1. SiGe (F-43m) at a substitutional Pb doping level of 3.7×10²⁰ cm⁻³ (Si-site dopant fraction x = 1.56%), ordered alloy, periodic array of neutral dopants, at the undoped r2SCAN lattice, no spin-orbit coupling: LAK on r2SCAN geometries (remark: not checked against measurements) energy of the conduction valley at L relative to the band edge (undoped host) 0.451 eV, change on doping in the energy of the conduction valley at L relative to the band edge -0.027 eV
2. SiGe (F-43m) at 6.25% Cd occupancy of the Ge site (1.5×10²¹ Cd atoms per cm³), ordered alloy, periodic array of neutral dopants, at the undoped r2SCAN lattice, no spin-orbit coupling: HSE06 on r2SCAN geometries (remark: not checked against measurements) energy of the conduction valley at L relative to the band edge (undoped host) 0.426 eV
3. GaSb (F-43m) with Ge on 6.25% of the Sb sites (1.1×10²¹ cm⁻³), periodic array of neutral dopants, at the undoped r2SCAN+rVV10 lattice, no spin-orbit coupling: r2SCAN meta-GGA (remark: not checked against measurements) energy of the conduction valley at L relative to the band edge (undoped host) 0.195 eV, change on doping in the energy of the conduction valley at L relative to the band edge 0.024 eV, energy of the conduction valley at 0.81 of the way from Γ to X relative to the band edge (undoped host) 0.559 eV, change on doping in the energy of the conduction valley at 0.81 of the way from Γ to X relative to the band edge 0.037 eV
4. GaP (F-43m) at a substitutional Ge doping level of 7.7×10²⁰ cm⁻³ (P-site dopant fraction x = 3.12%), periodic array of neutral dopants, at the undoped r2SCAN lattice, no spin-orbit coupling: LAK on r2SCAN geometries (remark: not checked against measurements) energy of the conduction valley at L relative to the band edge (undoped host) 0.230 eV, change on doping in the energy of the conduction valley at L relative to the band edge 0.001 eV, energy of the conduction valley at Γ relative to the band edge (undoped host) 0.665 eV, change on doping in the energy of the conduction valley at Γ relative to the band edge 0.053 eV
5. GaSb (F-43m) at a substitutional Y doping level of 5.5×10²⁰ cm⁻³ (Ga-site dopant fraction x = 3.12%), periodic array of neutral dopants, at the undoped r2SCAN+rVV10 lattice, site symmetry 3m, no spin-orbit coupling: TASK on r2SCAN geometries (remark: not checked against measurements; another form is close in energy, and other methods may prefer it) energy of the conduction valley at L relative to the band edge (undoped host) 0.225 eV, change on doping in the energy of the conduction valley at L relative to the band edge -0.076 eV, energy of the conduction valley at 0.81 of the way from Γ to X relative to the band edge (undoped host) 0.684 eV, change on doping in the energy of the conduction valley at 0.81 of the way from Γ to X relative to the band edge -0.240 eV
6. GaP (F-43m) at a substitutional C doping level of 3.9×10²⁰ cm⁻³ (P-site dopant fraction x = 1.56%), periodic array of neutral dopants, at the undoped r2SCAN lattice, no spin-orbit coupling: LAK on r2SCAN geometries (remark: not checked against measurements) energy of the conduction valley at L relative to the band edge (undoped host) 0.229 eV, change on doping in the energy of the conduction valley at L relative to the band edge -0.028 eV, energy of the conduction valley at Γ relative to the band edge (undoped host) 0.660 eV, change on doping in the energy of the conduction valley at Γ relative to the band edge -0.055 eV
7. GaSb (F-43m) at a substitutional Si doping level of 5.5×10²⁰ cm⁻³ (Sb-site dopant fraction x = 3.12%), periodic array of neutral dopants, at the undoped r2SCAN+rVV10 lattice, no spin-orbit coupling: LAK on r2SCAN geometries (remark: not checked against measurements) energy of the conduction valley at L relative to the band edge (undoped host) 0.126 eV, change on doping in the energy of the conduction valley at L relative to the band edge -0.005 eV, energy of the conduction valley at 0.81 of the way from Γ to X relative to the band edge (undoped host) 0.455 eV, change on doping in the energy of the conduction valley at 0.81 of the way from Γ to X relative to the band edge -0.006 eV
8. AlSb (F-43m) at a substitutional O doping level of 2.7×10²⁰ cm⁻³ (Sb-site dopant fraction x = 1.56%), periodic array of neutral dopants, at the undoped r2SCAN+rVV10 lattice, site symmetry 3m, no spin-orbit coupling: LAK on r2SCAN geometries (remark: not checked against measurements) energy of the conduction valley at L relative to the band edge (undoped host) 0.216 eV, change on doping in the energy of the conduction valley at L relative to the band edge 0.025 eV, energy of the conduction valley at Γ relative to the band edge (undoped host) 0.706 eV
9. AlSb (F-43m) at 6.25% Sn occupancy of the Al site (1.1×10²¹ Sn atoms per cm³), periodic array of neutral dopants, at the undoped r2SCAN+rVV10 lattice, no spin-orbit coupling: LAK on r2SCAN geometries (remark: not checked against measurements; its carriers are neither clearly free nor bound) energy of the conduction valley at L relative to the band edge (undoped host) 0.216 eV, energy of the conduction valley at Γ relative to the band edge (undoped host) 0.706 eV
10. ZnTe (F-43m) at a substitutional Sb doping level of 5.6×10²⁰ cm⁻³ (Te-site dopant fraction x = 3.12%), periodic array of neutral dopants, at the undoped r2SCAN+rVV10 lattice, no spin-orbit coupling: r2SCAN meta-GGA (remark: not checked against measurements) energy of the conduction valley at L relative to the band edge (undoped host) 0.355 eV, change on doping in the energy of the conduction valley at L relative to the band edge -0.010 eV
11. SiGe (F-43m) with Zn on 3.12% of the Ge sites (7.3×10²⁰ cm⁻³), ordered alloy, periodic array of neutral dopants, at the undoped r2SCAN lattice, no spin-orbit coupling: TASK on r2SCAN geometries (remark: not checked against measurements) energy of the conduction valley at L relative to the band edge (undoped host) 0.541 eV, change on doping in the energy of the conduction valley at L relative to the band edge 0.012 eV
12. SiGe (F-43m) at a substitutional S doping level of 3.7×10²⁰ cm⁻³ (Si-site dopant fraction x = 1.56%), ordered alloy, periodic array of neutral dopants, at the undoped r2SCAN lattice, site symmetry -43m, no spin-orbit coupling: TASK on r2SCAN geometries (remark: not checked against measurements; another form is close in energy, and other methods may prefer it; its carriers are neither clearly free nor bound) energy of the conduction valley at L relative to the band edge (undoped host) 0.541 eV